Computed values

PBEsol gives a cluster of 2 Bi atoms on a WSe2 monolayer (no reaction with the surface) (remark: the same calculation in r2SCAN+rVV10 missed its lab check) an energy of the heaped or upright form less the flat-lying form of 0.05 eV.
r2SCAN+rVV10 gives a 6-atom Ir cluster on monolayer h-BN (unreacted with the surface) (remark: this method missed its lab check; the flat form isn't level) an energy of the heaped or upright form less the flat-lying form of -2.05 eV.
PBEsol predicts that Ti5 cluster adsorbed on clean TiC(100) (no reaction with the surface) (remark: the same calculation in r2SCAN+rVV10 missed its lab check; rests on an intact structure that is metastable against reacting with the surface) has an energy of the heaped or upright form less the flat-lying form of 0.78 eV.
RPBE gives 4-atom In nucleus on a Cu(100) substrate (no reaction with the surface) (remark: the same calculation in r2SCAN+rVV10 missed its lab check) an energy of the heaped or upright form less the flat-lying form of 0.53 eV.